| Formula | Space group | Case | Theory | Energy liberated on incorporation of H<sub>2</sub>O [eV per molecule] | First-step gravimetric H<sub>2</sub>O capacity [%] |
|---|---|---|---|---|---|
| O2 Rb1 Y1 | R-3m, #166 | species: H2O | r²SCAN+rVV10 | 1.68 | 4.4 |
| K4 O4 Rh1 | I4/m, #87 | species: H2O | r2SCAN | 1.93 | 7.4 |
| O4 Pb1 Ra2 | I4/mmm, #139 | species: H2O | r2SCAN | 1.26 | 1.2 |
| Ba2 Cu1 Na1 O4 | I4/mmm, #139 | species: H2O | r2SCAN | 1.46 | 8.5 |
| CsAcHgTe3 | Cmcm | species: H2O, start: crystal | r2SCAN | 0.76 | 1.9 |
| Cs1 Nb1 O3 | P-1, #2 | species: H2O | r2SCAN | 0.64 | 0.0 |
| Ag1 In1 S4 Zn2 | Pc, #7 | species: H2O, start: crystal | r²SCAN+rVV10 | 0.71 | 0.0 |